Simulation summary

r2SCAN+U gives GaFe3K4O8 in No. 14 a ρ of 3.57 g/cm³ and an E_compound − E_competing phases of 29 meV per atom. DFT-r2SCAN gives RuCu3Si3 in P-1 a ρ of 6.95 g/cm³, an E_compound − E_competing phases of 80 meV per atom, an atomization energy per atom of 4.77 eV atom⁻¹ and a total DOS at the Fermi energy of 0.21 per eV per atom. DFT-r2SCAN predicts that Sr3O6S in No. 141 has a ρ of 3.21 g/cm³, an E_compound − E_competing phases of 263 meV per atom and an atomization energy per atom of 4.92 eV atom⁻¹. r2SCAN+U+rVV10 gives ScFeSb2O6 in No. 14 a ρ of 5.99 g/cm³ and an E_compound − E_competing phases of 168 meV per atom. r2SCAN+rVV10 gives Mo7Se20 in No. 143 a ρ of 5.45 g/cm³ and an atomization energy per atom of 4.10 eV atom⁻¹. r2SCAN+rVV10 gives GaSiAsO5 in No. 1 a ρ of 4.04 g/cm³, an E_compound − E_competing phases of 38 meV per atom and an atomization energy per atom of 5.33 eV atom⁻¹. r2SCAN+rVV10 predicts that In2Cu3Sb4 in No. 143 has a ρ of 6.53 g/cm³, an E_compound − E_competing phases of 43 meV per atom, an atomization energy per atom of 3.25 eV atom⁻¹ and a total DOS at the Fermi energy of 0.16 per eV per atom. r2SCAN+rVV10 gives Cu3Si in No. 59 a ρ of 7.88 g/cm³, an atomization energy per atom of 4.38 eV atom⁻¹ and a total DOS at the Fermi energy of 0.249 per eV per atom. DFT-r2SCAN predicts that Ca4VO5 in R-3m has a ρ of 3.77 g/cm³, an E_compound − E_competing phases of 33 meV per atom and an atomization energy per atom of 5.72 eV atom⁻¹. r2SCAN+rVV10 predicts that GeSb2Se7 in No. 2 has a ρ of 4.83 g/cm³, an E_compound − E_competing phases of 60 meV per atom and an atomization energy per atom of 3.03 eV atom⁻¹. r2SCAN+rVV10 predicts that SnCr2 in No. 129 has a ρ of 7.03 g/cm³, an atomization energy per atom of 3.50 eV atom⁻¹ and a total DOS at the Fermi energy of 0.474 per eV per atom. r2SCAN+rVV10 gives BiSnF5 in P21 a ρ of 6.10 g/cm³, an E_compound − E_competing phases of 70 meV per atom and an atomization energy per atom of 4.00 eV atom⁻¹. DFT-r2SCAN gives Ca4As6O19 in No. 197 a ρ of 4.63 g/cm³, an E_compound − E_competing phases of 91 meV per atom and an atomization energy per atom of 4.72 eV atom⁻¹. DFT-r2SCAN predicts that Rh8Mo in No. 187 has a ρ of 12.23 g/cm³, an atomization energy per atom of 5.57 eV atom⁻¹ and a total DOS at the Fermi energy of 1.186 per eV per atom. DFT-r2SCAN gives Al4CuNi3 in No. 123 a ρ of 6.01 g/cm³, an E_compound − E_competing phases of 11 meV per atom, an atomization energy per atom of 4.60 eV atom⁻¹ and a total DOS at the Fermi energy of 0.31 per eV per atom. r2SCAN+U predicts that Ni2MoO5 in I41/amd has a ρ of 4.78 g/cm³ and an E_compound − E_competing phases of 137 meV per atom. DFT-r2SCAN predicts that Hf4La3N3 in No. 14 has a ρ of 10.05 g/cm³, an E_compound − E_competing phases of 79 meV per atom, an atomization energy per atom of 6.27 eV atom⁻¹ and a total DOS at the Fermi energy of 0.64 per eV per atom. DFT-r2SCAN gives Li6SeS3 in R-3 a ρ of 1.98 g/cm³, an E_compound − E_competing phases of 112 meV per atom and an atomization energy per atom of 3.33 eV atom⁻¹. DFT-r2SCAN predicts that CrMo2Si2 in No. 127 has a ρ of 7.12 g/cm³, an E_compound − E_competing phases of 89 meV per atom, an atomization energy per atom of 5.10 eV atom⁻¹ and a total DOS at the Fermi energy of 0.41 per eV per atom. r2SCAN+rVV10 predicts that Bi2PN in No. 36 has a ρ of 7.60 g/cm³, an E_compound − E_competing phases of 264 meV per atom, an atomization energy per atom of 3.28 eV atom⁻¹ and a total DOS at the Fermi energy of 0.10 per eV per atom. DFT-r2SCAN predicts that Ta3GaN6 in No. 11 has a ρ of 10.80 g/cm³, an E_compound − E_competing phases of 94 meV per atom and an atomization energy per atom of 6.60 eV atom⁻¹. DFT-r2SCAN gives Zn3Hf in No. 164 a ρ of 9.75 g/cm³, an E_compound − E_competing phases of 24 meV per atom, an atomization energy per atom of 2.91 eV atom⁻¹ and a total DOS at the Fermi energy of 0.50 per eV per atom. DFT-r2SCAN predicts that ZnSr2I6 in No. 12 has a ρ of 4.02 g/cm³, an E_compound − E_competing phases of 15 meV per atom and an atomization energy per atom of 2.93 eV atom⁻¹. DFT-r2SCAN gives Mg3TaO5 in I-4m2 a ρ of 5.25 g/cm³, an E_compound − E_competing phases of 234 meV per atom, an atomization energy per atom of 5.79 eV atom⁻¹ and a total DOS at the Fermi energy of 0.09 per eV per atom. DFT-r2SCAN predicts that ScGe3N5 in No. 194 has a ρ of 5.98 g/cm³, an E_compound − E_competing phases of 312 meV per atom and an atomization energy per atom of 4.70 eV atom⁻¹. DFT-r2SCAN predicts that Cu2AuGe in P63/mmc has a ρ of 10.91 g/cm³, an E_compound − E_competing phases of 187 meV per atom, an atomization energy per atom of 3.62 eV atom⁻¹ and a total DOS at the Fermi energy of 0.23 per eV per atom. r2SCAN+rVV10 gives PrZrCl7 in P21 a ρ of 3.24 g/cm³ and an E_compound − E_competing phases of 80 meV per atom. r2SCAN+U+rVV10 gives TiO2 in Pmmn a ρ of 4.03 g/cm³. In experiments on TiO2 (rutile, P42/mnm), the density is 4.2 g/cm³ (293 K). r2SCAN+rVV10 predicts that ZnTe in F-43m has a ρ of 5.70 g/cm³, an E_compound − E_competing phases of -363 meV per atom and an atomization energy per atom of 2.63 eV atom⁻¹. Experimentally, it has a density of 5.636 g/cm³ (300 K) and a cohesive energy of 2.4 eV per atom. DFT-r2SCAN predicts that Sr4SiSe2 in No. 11 has a ρ of 3.93 g/cm³, an E_compound − E_competing phases of 66 meV per atom, an atomization energy per atom of 3.91 eV atom⁻¹ and a total DOS at the Fermi energy of 0.08 per eV per atom. r2SCAN+rVV10 predicts that AgGeSiTe4 in C2/c has a ρ of 5.37 g/cm³, an E_compound − E_competing phases of 16 meV per atom and an atomization energy per atom of 3.21 eV atom⁻¹. DFT-r2SCAN gives Al7NiCu6Te14 in No. 115 a ρ of 5.26 g/cm³, an E_compound − E_competing phases of 29 meV per atom, an atomization energy per atom of 3.43 eV atom⁻¹ and a total DOS at the Fermi energy of 0.06 per eV per atom.